First-principles data

Compound	System	Method	Remark	Result
gaseous SbH(iPr)2	name: hydridodiisopropylantimony	binary-encounter-Bethe (BEB) theory on G0W0 levels//ωB97X-D3(BJ)	this method missed its lab check	peak electron-impact total ionization cross section (TICS) 23.6 Å²
gaseous ZrCpF	name: (cyclopentadienyl)fluorozirconium	binary-encounter-Bethe (BEB) theory on G0W0 levels//ωB97X-D3(BJ)	not checked against measurements	peak electron-impact total ionization cross section (TICS) 18.6 Å²; electron kinetic energy at the ionisation cross-section peak (E<sub>peak</sub>) 72 eV
gaseous SiHFCl	name: chlorofluorosilyl radical	binary-encounter-Bethe (BEB) theory on G0W0 levels//ωB97X-D3(BJ)	this method missed its lab check	peak electron-impact total ionization cross section (TICS) 7.61 Å²
gaseous TaClBr4	name: tetrabromochlorotantalum	binary-encounter-Bethe (BEB) theory on G0W0 levels//ωB97X-D3(BJ)	not checked against measurements	peak electron-impact total ionization cross section (TICS) 24.9 Å²; electron kinetic energy at the ionisation cross-section peak (E<sub>peak</sub>) 62 eV
gaseous Si(nPr)(OMe)	name: methoxo(propyl)silicon	binary-encounter-Bethe (BEB) theory on G0W0 levels//ωB97X-D3(BJ)	this method missed its lab check	peak electron-impact total ionization cross section (TICS) 17.5 Å²
gaseous B(iPr)Cl2	name: dichloro(isopropyl)borane	binary-encounter-Bethe (BEB) theory on Hartree-Fock orbitals with an ωB97M-V threshold	this method missed its lab check	peak electron-impact total ionization cross section (TICS) 15.5 Å²
gaseous MoO2Cl	name: chlorodioxomolybdenum	binary-encounter-Bethe (BEB) theory on G0W0 levels//ωB97X-D3(BJ)	not checked against measurements	peak electron-impact total ionization cross section (TICS) 10.6 Å²; electron kinetic energy at the ionisation cross-section peak (E<sub>peak</sub>) 84 eV
gaseous Sn(hmds)	name: (bis(trimethylsilyl)amido)tin	binary-encounter-Bethe (BEB) theory on Hartree-Fock orbitals with an ωB97M-V threshold	this method missed its lab check	peak electron-impact total ionization cross section (TICS) 29.8 Å²